dried amorphous SiO2 surface with strained, exposed Si and a free OH density of 1.4 nm⁻², C atom (in C11H13Hf; bonded to H, 2 C and Hf; one of 10 alike) of reacted HfCp2Me2 (split into C11H13Hf (on O) and CH3 (on Si)), adsorbate coverage of 0.69 per nm² by HSE06 ΔSCF on r2SCAN+rVV10 geometries (remark: not checked against measurements; one small patch, and a learned potential made the glass; the surface is metastable, as it has a lower form; other products may be lower) → core-level C 1s binding-energy shift (relative to C bonded to H, 2 C and Hf in gaseous HfCp2Me2) 0.10 eV